Simulation summary

At the PBE level, As7 Ga5 In2 in Cm, #8 (Cm-type order, 38% pairs of dissimilar atoms) shows a ΔE relative to the Cm ordered structure (48% unlike pairs) of 2.413 meV/atom.